Calculated properties

DFT (r2SCAN) predicts that Li2B3O4F3 in P212121 (at 300 K) has a cutoff frequency for 50% of the phonon heat transport of 51 cm-1 and a cutoff frequency for 90% of the phonon heat transport of 610 cm-1.